Simulation summary

At the DFT-HSE06 level, BaO₆PdSrZr (space group F4̄3m) (remark: doubtful) shows a hole mass (harmonic mean over directions) of 2.479 m_e.